Calculated properties

Task: estimate the r2SCAN+rVV10 result for tetragonal Ag2KPS4 (space group I-42m, No. 121).
Answer: change of the mean refractive index with pressure 20.73 10⁻³ per GPa, largest stress-optic coefficient 39.64 per TPa, largest acousto-optic figure of merit for longitudinal sound 37 10⁻¹⁵ s³/kg and largest Brillouin figure n⁷p²/ρv 997.7 10⁻⁹ m² s/kg

Q: What does HSE06 with spin-orbit coupling give for orthorhombic SrPoO3 (space group Pnma, No. 62)?
A: The band gap by HSE06 with spin-orbit coupling is 0.66 eV, the inversion energy by HSE06 (negative if inverted) is -0.68 eV and the topological band gap by HSE06 is 0.66 eV.